First-principles data

LAK on r2SCAN geometries gives an In atom (bonded to 5 O at 2.04 to 2.17 Å) in amorphous In-Ga-Zn oxide (In:Ga:Zn = 3:2:1) (defect-free, quenched sample 8) (remark: such values missed their lab check, which had only other elements; a learned potential made the glass) a QCC C_Q for In-115 of -211 MHz.
r²SCAN predicts that an O atom (bonded to 3 In and 1 Zn; 3.98 Å from the defect) at an O vacancy (charge +2; the missing O was bonded to 4 In; nearest metals In at 2.1 Å, In at 2.2 Å, In at 2.5 Å, In at 2.7 Å and In at 3.0 Å) in non-crystalline In–Ga–Zn oxide with [In]:[Ga]:[Zn] = 10:1:1 (remark: not checked against measurements; a learned potential made the glass; includes a lasting rearrangement of the glass; without the cell's charged background, about 0.2 eV higher per unit of positive charge; with the core hole its sign may differ) has an initial-state O 1s binding energy relative to the average for oxygen in the defect-free film of 0.43 eV and a defect-induced initial-state shift in the O 1s binding energy of the same atom of 0.08 eV.
r2SCAN with HSE06 band edges predicts that a Ta-on-Si substitution in zircon-type ZrSiO$_4$ (remark: this method missed its lab check on levels) has a zero-phonon line energy E$_{ZPL}$ for capture of a hole by the defect with charge 0 of 5.16 eV, a lattice relaxation energy for hole capture by the 0 charge state of 1.22 eV, a mean phonon energy ħω for hole capture at q = 0 of 72 meV, a lower-bound estimate of the Huang–Rhys parameter S for hole trapping in charge state 0 of 16.8, a classical NMP hole-capture barrier (initial charge state 0) of 3.21 eV and a PL FWHM (300 K, hole capture, initial charge 0) of 0.74 eV.
PBEsol predicts that an individual V atom on the (100) surface of Au (remark: the same calculation in r2SCAN+rVV10 missed its lab check on metal adatoms) has a ΔE$_{ads}$ from the free atom (negative = exothermic) of -4.213 eV.